DFT results

Calculations on Au3Cu8Sc (space group #156) with r²SCAN yield a D(EF) with spin-orbit interaction of 0.33 per eV per atom.
With r²SCAN, we obtain for AsPVW (space group #31) a D(EF) with spin-orbit interaction of 0.43 per eV per atom.
With r²SCAN, we obtain for AlCo2W (space group #123) a D(EF) with spin-orbit interaction of 0.31 per eV per atom and an E_coh (SOC) of 5.31 eV/atom.
Calculations on YRh2Sn4 (space group Pnma) with r²SCAN yield a D(EF) with spin-orbit interaction of 0.28 per eV per atom.
With r²SCAN, we obtain for LaPt2Sb (space group #62) a D(EF) with spin-orbit interaction of 0.17 per eV per atom.
Calculations on TiFe4Sn (space group F-43m) with r²SCAN yield a D(EF) with spin-orbit interaction of 0.37 per eV per atom.
Calculations on Ga6Ta5V5 (space group #6) with r²SCAN yield a D(EF) with spin-orbit interaction of 0.70 per eV per atom.
Calculations on O6SbSr2Zn (space group #148) with r²SCAN yield a D(EF) with spin-orbit interaction of 0.51 per eV per atom.